Computed values

A 2D form of 1T-HfSe2 (4 layers) was studied in PBE0@PBE, where its conduction band minimum below the vacuum level equals 4.45 eV. MoSTe (P-3m1) was studied in LAK (remark: doubtful: it includes the strain energy of another functional's geometry), where its E_f equals -0.46 eV atom⁻¹. Within PBE0@PBE, Na2Te (Fm-3m) is found to have a computed band gap of 3.70 eV. RbO3Br (11-20) (R3m) (6.1 Å film) was studied in PBE0@PBE, where its computed smallest valence-to-conduction band gap at the same k-point equals 6.846 eV. Within optB88-vdW, NiSi (100) (Pmmn) (8.8 Å film) is found to have a N(E) within ~0.2 eV of EF of 0.386 states/eV per atom. Within MACE-MPA-0+D3(BJ) (machine-learned potential), a neutral Zn vacancy (VZn) in smithsonite (ZnCO3) (R-3c) (40-atom cell, from the pure elements) is found to have a formation energy of 4.79 eV. Neutral H in an interstitial position (H_{i}) in SnTi2O6 (C2) (36-atom cell, from the pure elements) was studied in DFT (PBEsol), where its formation energy equals 0.44 eV. Within DFT (PBEsol), Li2PdH4 (101) (I4/mmm) (3.7 Å film) is found to have a computed band gap of 2.48 eV.